Crystal; Symmetry; Method; Remark; Magnetization M [μB per atom]
MnZr3Se8; No. 166; r2SCAN+rVV10; -; 0.26
FeAu3In20Se32; No. 5; r2SCAN+rVV10; the magnetic order is undecided; 0.06
CaCu2O3; No. 59; r2SCAN+rVV10; -; 0.00
YMoO3; Pnma; DFT (r2SCAN); -; 0.00
BaCe2O4; No. 62; DFT (r2SCAN); the magnetic order is undecided; 0.29
NaHoHf2O6; No. 44; r2SCAN+rVV10; 4f moments left out; 0.00
Mg2Si2AsP3; No. 5; r2SCAN+rVV10; -; 0.00
SrMg6In2; P4/mmm; DFT (r2SCAN); -; 0.00
lead uranate (PbUO4); No. 57; hybrid DFT (HSE06); -; 0.00
CaF2-type platinum dialuminide; -; r2SCAN+rVV10; -; 0.00
WMo3; No. 225; DFT (r2SCAN); -; 0.00
Ba11Sr4CdO16; I4/mmm; r2SCAN0; -; 0.00
Lu3Ni2Ga4; Pnma; DFT (r2SCAN); -; 0.00
Ho3IrGe3; No. 12; DFT (r2SCAN); 4f moments left out; 0.00
Rb2Zn3GeAs4; C222; DFT (r2SCAN); -; 0.00
CeRu2Si2; I4/mmm; DFT (r2SCAN); -; 0.19
eta-carbide Ti3NiAl2C; -; DFT (r2SCAN); -; 0.00
wurtzite-stannite copper cadmium germanium selenide; -; DFT (r2SCAN); -; 0.00
Pt5Se8; No. 216; DFT (r2SCAN); -; 0.00
NiGeSb; No. 61; r2SCAN+rVV10; -; 0.00
Tl24MgHg7Br40; No. 119; HSEsol; -; 0.00
CaY2Ge4O12; No. 125; hybrid DFT (HSE06); -; 0.00
AgCd2AlO4; I-42m; r2SCANh; -; 0.00
HfGeTe; P4/nmm; DFT (PBEsol); -; 0.00
Y8FeNi7Bi8; No. 216; DFT (r2SCAN); the magnetic order is undecided; 0.08
MgBe2Te3; No. 36; vdW-DF3-opt2; -; 0.00
Hg16Cd15PdO16Se16; P1; DFT (r2SCAN); the magnetic order is undecided; 0.03
Ti2GeO6; No. 136; DFT (r2SCAN); -; 0.00
Cu3Mn3Te8; No. 166; r2SCAN+rVV10; -; 0.72
SrCaNi; No. 11; r2SCAN+rVV10; -; 0.00
orthorhombic Ni4Nb2O9; No. 60; r2SCAN+rVV10; -; 0.00
Ga2ZrI6; No. 148; r2SCAN+D4; -; 0.00